Simulation summary

Si2As3PO14 (space group P1), -2% biaxial strain in the (001) plane / RPBE / mh* (harmonic average over directions) 2.578 m0
cubic manganese iron nitride (MnFe3N) (space group Pm-3m), -3% uniaxial deformation along [110], cell otherwise fixed / DFT-PBEsol (remark: doubtful) / ⟨dNN⟩ 1.998 Å / minimum first-shell coordination distance d_min of N 1.848 Å / maximum first-shell bond length around nitrogen 1.876 Å